Simulation summary

formula  case  method  remark  frozen-atom removal energy (to take neutral O far away with every atom frozen) [eV]
initially bare Al(100), then modified (added O: 6.3 per nm²)  recoil ejection of O from the surface, kick along the outward normal to the O atom, which has 3 O-Al bonds to the surface and is outermost, 1.27 nm² cell at 0 K  r2SCAN+rVV10 on r2SCAN geometries  the same calculation in r2SCAN missed its lab check on differences between elements' cohesive energies  8.84